Calculated properties

formula	symmetry	case	experiment	theory	remark	CBM depth below vacuum [eV]
YNiO₃	Pnma	(001) surface, d_slab = 7.7 Å	-	r2SCAN meta-GGA	-	5.76
ZrSeTe	-	2D form	-	HSE12	doubtful	4.63
AgBSe₂	-	(110)-oriented film, thickness t ≈ 8 Å (ordered-cell indices)	-	sX-LDA	-	3.84
MgHf₂O₅	Cmcm	(010) surface, d_slab = 10.3 Å	-	HSE06@PBE	-	3.21
CdHfF6	Fm-3m	(001) surface, 8.4 Å film	-	DFT (PBEsol)	-	4.54
Cd3Zn2S5	Imm2	(100) surface, 5.9 Å film	-	r2SCAN meta-GGA	-	3.78
InGa₃PSb₃	P1	(010) surface, d_slab = 4.3 Å	-	r2SCAN meta-GGA	-	3.74
Y₂ScIn₃Se₆	C2/m	(010) surface, d_slab = 6.0 Å	-	HISS	-	3.09
ScCuSSe	C2/m	(110) surface, d_slab = 10.7 Å	-	r2SCAN meta-GGA	-	4.06
Bi₂Sb₂S₃Te₃	P2/m	2D form, 1 monolayer	-	vdW-DF-cx	-	5.01
CuF₃	-	O replacing F (O_F) in a sheet, 1 in every 24 substituted	-	r2SCAN meta-GGA	doubtful	8.43
ordered MoS₀.₅Se₁.₅	-	2D form	-	optB88-vdW	doubtful	4.28
ordered Mg₀.₅Zn₀.₅O	Pmc2₁	(010) surface, d_slab = 16.8 Å	-	WC	-	3.39
KCdAs	P4/nmm	(100) surface, 11.3 Å film	-	r2SCAN meta-GGA	-	2.90
LuTeH	P-6m2	(11-20) surface, d_slab = 7.7 Å	-	r2SCAN+D3(BJ)-ATM+SOC	-	3.38
ordered HfS₁.₄Se₀.₆	Cm	2D form, 1 monolayer	-	DFT (PBEsol)	-	5.17
Cs₂KI₃	P-3m1	(11-20) surface, d_slab = 5.2 Å	-	DFT (PBEsol)	-	1.58
CdSe	Pmmn	(100) surface, d_slab = 8.6 Å	CdSe (P63mc): electron affinity = 4.95 eV (approximate value)	r2SCAN meta-GGA	-	4.26
anti-PbCl2-type Rb₂Te	-	(010) surface, d_slab = 8.2 Å	Rb2Te (phase not stated): electron affinity = 0.5 eV	HSE06 hybrid DFT	-	1.68
RbNiInCl6	P312	(11-20) surface, 12.7 Å film	-	r2SCAN+rVV10	-	5.00
Cs₂BaCd₂Te₄	C2/m	(010) surface, d_slab = 9.4 Å	-	SCAN+rVV10	-	2.59
Sc2InN3	Cmcm	(001) surface, 6.8 Å film	-	r2SCAN+D3(BJ)-ATM	-	2.35
Ag₂HgSiS₃Te	Cm	(010) surface, d_slab = 4.0 Å	-	vdW-DF3-opt1	-	4.12
KAuCl2	C2/m	(100) surface, 4.1 Å film	-	DFT (PBEsol)	-	2.24